DFT results

Q: What does SevenNet-l3i5 (machine-learned potential) give for V_Pt^0 in PtTiZr2Si4 [Pm] (32-atom supercell, elemental reference states)?
A: The formation energy is 2.39 eV.

Task: estimate the r²SCAN+SOC result for a neutral Au vacancy in Pd2AuSe3 [P-3m1] (36-atom cell, from the pure elements) (remark: doubtful: it includes the strain energy of another functional's geometry).
Answer: formation energy 0.30 eV

Task: estimate the PBEsol result for a neutral Sc vacancy (7-fold site) in Sc3Ge4 [Cmcm] (42-atom cell, Sc-rich).
Answer: formation energy 3.36 eV

Task: estimate the BEEF-vdW result for a neutral In vacancy in ZrCu9In2 [R-3m] (36-atom cell, from the pure elements) (remark: doubtful: it includes the strain energy of another functional's geometry).
Answer: formation energy 1.01 eV

Q: What does PET-OMat-S (machine-learned potential) give for a neutral P vacancy in Al4PSb3 [R3m] (32-atom cell, from the pure elements)?
A: The formation energy is 3.18 eV.

Task: estimate the optB88-vdW result for a neutral As vacancy (next to 4 Nb and 2 Ta) in TaNb7As3P5 [C2] (32-atom cell, from the pure elements) (remark: doubtful: it includes the strain energy of another functional's geometry).
Answer: formation energy 3.50 eV

Task: estimate the r2SCAN result for V_Hf^0 (next to 5 Hf, 1 Nb and 8 Zn) in Zn5NbHf4 [P4/mmm] (40-atom supercell, elemental reference states).
Answer: formation energy 1.81 eV

Q: What does r2SCAN give for a neutral Na vacancy in Na2HgBr4 [Cmmm] (28-atom cell, from the pure elements)?
A: The formation energy is 4.48 eV.

Q: What does vdW-DF2 give for a neutral Cd interstitial in MgCd4Zn3O8 [P3m1] (48-atom cell, from the pure elements) (remark: doubtful: it includes the strain energy of another functional's geometry)?
A: The formation energy is 3.58 eV.

Task: estimate the BEEF-vdW result for V_N^0 (next to 2 Cr and 4 Ti) in CrTi4CN4 [C2/m] (30-atom supercell, elemental reference states) (remark: not the ground state; doubtful: it includes the strain energy of another functional's geometry).
Answer: formation energy 1.81 eV

Q: What does r2SCAN give for a neutral Nb interstitial in Sc2TaNbO8 [P2] (24-atom cell, from the pure elements)?
A: The formation energy is 3.81 eV.

Task: estimate the HSE06 result for V_Al^0 in AlGaBeSe4 [I-4] (56-atom supercell, elemental reference states).
Answer: formation energy 5.58 eV

Task: estimate the N12 result for a neutral Te-on-Pb antisite in UPb2TeO8 [P21/c] (24-atom cell, from the pure elements) (remark: doubtful: it includes the strain energy of another functional's geometry).
Answer: formation energy 2.29 eV

Task: estimate the PBEsol result for As_Al^0 (site 8 of 8) in Al8PAs5Sb2 [Cm] (48-atom supercell, elemental reference states).
Answer: formation energy 1.44 eV

Task: estimate the r²SCAN+D3(BJ)-ATM result for V_Sn^0 (next to 4 S and 2 Se) in Sn3HfS7Se [Cm] (24-atom supercell, elemental reference states).
Answer: formation energy 3.69 eV

Q: What does MACE-MPA-0 (machine-learned potential) give for V_Zn^0 in ZnLa2Ca [P4/mmm] (32-atom supercell, elemental reference states)?
A: The formation energy is 1.38 eV.

Q: What does r²SCAN+SOC give for V_W^0 (site 3 of 4) in ordered W0.875Mo0.125N [P2] (32-atom supercell, elemental reference states) (remark: doubtful: it includes the strain energy of another functional's geometry)?
A: The formation energy is -2.80 eV.

Task: estimate the PET-MAD-S 1.6 (machine-learned potential) result for V_La^0 in Al3GaZn4La2 [P-4m2] (30-atom supercell, elemental reference states).
Answer: formation energy 4.10 eV

Task: estimate the r²SCAN+D3(BJ)-ATM result for Se_Te^0 (site 1 of 3) in a sheet of Ga5InTe3Se3 (36-atom supercell, elemental reference states).
Answer: formation energy -0.52 eV

Q: What does MACE-MPA-0 (machine-learned potential) give for Ti_Pt^0 in PtTi [P4/mmm] (32-atom simulation cell, Ti-rich chemical potentials)?
A: The formation energy is -0.16 eV.

Q: What does SCAN+rVV10 give for V_In^0 (9-fold site) in InNaSb [P1] (36-atom supercell, elemental reference states) (remark: doubtful: it includes the strain energy of another functional's geometry)?
A: The formation energy is 1.31 eV.

Task: estimate the PBEsol result for V_Ca^0 in GaScCa [P4/nmm] (24-atom supercell, elemental reference states).
Answer: formation energy 2.52 eV

Q: What does MACE-MPA-0 (machine-learned potential) give for Ga_Si^0 in GaFe3Si2 [P6/mmm] (36-atom supercell, elemental reference states)?
A: The formation energy is 0.45 eV.

Task: estimate the PBEsol result for N_i^0 in CuAg4 [C2/m] (30-atom simulation cell, Cu-rich chemical potentials) (remark: doubtful: it relaxed to a cell whose proportions differ from the given one's by over 8%).
Answer: formation energy 2.34 eV

Q: What does HSE06 give for Y_Pt^0 (site 2 of 5) in Pt8Y2P [Cm] (33-atom supercell, elemental reference states) (remark: doubtful: it includes the strain energy of another functional's geometry)?
A: The formation energy is 1.06 eV.

Q: What does PBEsol give for a neutral Li interstitial in AgNCO [R3m] (32-atom cell, from the pure elements) (remark: doubtful: the cell's symmetry or starting geometry may have kept it from a lower structure)?
A: The formation energy is -0.82 eV.

Task: estimate the BEEF-vdW result for a neutral Al-on-Sc antisite in ScZnGaAl [Pmmm] (32-atom cell, from the pure elements) (remark: doubtful: it includes the strain energy of another functional's geometry).
Answer: formation energy 2.63 eV

Q: What does vdW-DF3-opt1 give for Li_i^0 in Ga3InP2As2 [Amm2] (32-atom supercell, elemental reference states) (remark: doubtful: it includes the strain energy of another functional's geometry)?
A: The formation energy is 0.12 eV.

Task: estimate the r²SCAN+rVV10 result for V_Hf^0 (15-fold site) in CoHf3 [Cmcm] (24-atom simulation cell, Co-rich chemical potentials).
Answer: formation energy 3.08 eV

Task: estimate the r2SCAN result for N_i^0 in AlIn3N3P [P3m1] (32-atom supercell, elemental reference states).
Answer: formation energy 1.09 eV

Q: What does PET-OMAD-S (machine-learned potential) give for H_i^0 in Sc3Si5 [P1] (32-atom simulation cell, Si-rich chemical potentials)?
A: The formation energy is 0.20 eV.

Q: What does AM05 give for B_i^0 in Ni7Co [P-6m2] (24-atom simulation cell, Ni-rich chemical potentials) (remark: doubtful: it includes the strain energy of another functional's geometry)?
A: The formation energy is 0.14 eV.